First-principles data

AlTiTaO₆ (space group P4₂nm)
functional: r²SCAN
mass density: 6.30 g/cm3
energy above the convex hull of competing phases: 25 meV per atom
cohesive energy: 6.90 eV per atom

HgCd2SeS2 (space group Imm2)
functional: r2SCAN+rVV10
formation energy: -0.58 eV per atom

CsZnSb (space group P6₃/mmc)
functional: r2SCAN+rVV10
magnetic moment: 0.00 μ_B/atom

FeB₄ (space group Pnnm)
functional: r²SCAN
mass density: 4.63 g/cm3
energy above the convex hull of competing phases: 14 meV per atom
cohesive energy: 5.98 eV per atom
DOS at E_F: 0.29 per eV per atom

Ga₁₀ON₈ (space group P3m1)
functional: r²SCAN
bulk modulus: 166 GPa

NiCu₄Al₅ (space group C2/m)
functional: r²SCAN
unscreened plasma frequency ω_p from the r²SCAN functional: 6.61 eV
300 K resistivity of 8-nm-wide square nanowires calculated with the r²SCAN functional: 15.4 uOhm cm
ρ_ph(77 K) from Ziman's formula with r2SCAN: 0.66 uOhm cm
Drude momentum relaxation time at T = 300 K calculated with r²SCAN: 20.4 fs
phonon-limited temperature coefficient of resistivity α (r2SCAN, 300 K): 0.384 % per K
maximum-to-minimum directional resistivity ratio from the r²SCAN functional: 1.64

PdAsSe (space group Pbcn)
functional: r2SCAN+rVV10
bulk modulus: 61 GPa

Li₂AuTaTe₄ (space group C2/m)
functional: r²SCAN
calculated bandgap: 0.00 eV

Zr₂NTe₂ (space group P-3m1)
functional: r²SCAN
width of the photon-energy range with indefinite permittivity: 0.19 eV
chroma √(a*² + b*²): 5
L* colour parameter: 72
CIELAB a*: 5
CIELAB b*: 1
lowest plasma energy ħω_p over all polarisations: 0.83 eV

MgCu₄As₂ (space group P4₂/mnm)
functional: PBEsol
formation energy: -0.12 eV per atom

ordered Rb₀.₇₅Li₀.₂₅Br (space group R-3c)
functional: HSE06
calculated bandgap: 5.32 eV

HfZrO4 (space group Pmma)
functional: HSE06
calculated E_g (direct): 5.66 eV

MgZn2As2 (space group P-3m1), temperature: 300
functional: Boltzmann equation in r2SCAN
orientation-averaged phonon thermal conductivity at 300 K from r²SCAN Boltzmann transport calculations: 2.43 W/(m·K)
300 K lattice thermal conductivity (LTC) in the lowest-κ direction from r2SCAN Boltzmann transport calculations: 1.80 W/(m·K)
lattice thermal conductivity anisotropy ratio κ_max/κ_min at 300 K (BTE, r2SCAN): 1.53
mean ratio of phonon line width to phonon frequency at 300 K (DFT-BTE, r2SCAN): 5.76 %
coherence fraction κ_C/(κ_P + κ_C) at 300 K from r2SCAN BTE calculations: 11.69 %

PoO2 (space group P63/mmc)
functional: r²SCAN
mass density: 4.16 g/cm3
energy above the convex hull of competing phases: 649 meV per atom
cohesive energy: 3.02 eV per atom
DOS at E_F: 0.74 per eV per atom
experiment: PoO2 (Fm-3m): density = 8.96 g/cm³

SrNiIn₄ (space group Cmcm)
functional: r2SCAN, from the Fermi surface
average plasma frequency: 4.90 eV

Lu₃Ga₃Mo₂O₁₂ (space group Ia-3d)
functional: r2SCAN+U
largest local moment: 1.76 Bohr magnetons
saturation magnetic polarisation J_s: 0.00 T
energy gain of the FM state over the most stable alternative spin configuration: -3 meV per magnetic atom

Cs9Sc(BO3)4 (space group C2)
functional: r²SCAN
modulus of rigidity (G): 7 GPa
modulus of elasticity: 19 GPa

HfGe₂O₆ (space group P4₂/mnm)
functional: G0W0 with spin-orbit coupling
calculated bandgap: 5.03 eV

W₅B₄C (space group P-4m2)
functional: time-dependent r2SCAN
energy of the dominant peak in the electron energy-loss spectrum from time-dependent DFT: 27.4 eV

ZrOsTe (space group F-43m)
functional: r2SCAN+rVV10
bulk modulus: 166 GPa

Mo₂N (space group I4₁/amd)
functional: G0W0@r2SCAN
inelastic lifetime τ of 2 eV electrons in the G0W0 approximation: 4.8 fs
inelastic mean free path of electrons at 2 eV from one-shot GW: 1.5 nm
inelastic mean free path of electrons at 5 eV from one-shot GW: 0.6 nm
hot-hole lifetime at 2 eV (G0W0): 8.2 fs
hole IMFP at 2 eV (G0W0): 2.6 nm

BaZrO₃ (space group Pm-3m)
functional: r2SCANh
electronic dielectric constant: 4.28
lowest optical phonon frequency ω_opt(Γ): 28 1/cm
highest Γ-point phonon frequency including LO–TO splitting: 811 1/cm

RbGaSb₄ (space group Pnma), temperature: 600, bands: hse06, carriers: electrons, doping: 19
functional: phonons at Γ and the response to a field (r2SCAN+rVV10)
total (electronic + ionic) dielectric constant passed to AMSET: 12.6
effective polar-optical-phonon (POP) energy: 13 meV

FeW₆O₁₂ (space group R3)
functional: r²SCAN
magnetic moment: 0.00 μ_B/atom

Li₃GaGe₂ (space group Cmcm), (100) facet
functional: r2SCAN+rVV10
surface energy: 0.62 J m⁻²

MoTcAlB₂ (space group Cmcm)
functional: r²SCAN
modulus of rigidity (G): 152 GPa
modulus of elasticity: 382 GPa

La₃PrSn₄O₁₄ (space group R-3m)
functional: r²SCAN
V/N: 14.0 Å3/atom

Y3InAs4 (space group Pm-3m)
functional: r²SCAN
calculated bandgap: 0.00 eV

Ni2InGa (space group P63/mmc)
functional: r²SCAN
V/N: 14.2 Å3/atom

TlSe (space group Fm-3m)
functional: r²SCAN
mass density: 8.65 g/cm3
energy above the convex hull of competing phases: 44 meV per atom
cohesive energy: 2.64 eV per atom
DOS at E_F: 0.57 per eV per atom
experiment: TlSe (tetragonal, I4/mcm): density = 8.15 g/cm³

Ni₃In₂Ga (space group P6/mmm)
functional: r²SCAN
mass density: 8.18 g/cm3
energy above the convex hull of competing phases: 46 meV per atom
cohesive energy: 3.84 eV per atom
DOS at E_F: 0.37 per eV per atom

Sr₃Cu₂O₆ (space group Cmmm)
functional: HSE06+D3
calculated E_g (direct): 2.15 eV
bandgap calculated with spin–orbit coupling (SOC): 1.79 eV
mass density: 5.27 g/cm3
energy above the convex hull of competing phases: 70 meV per atom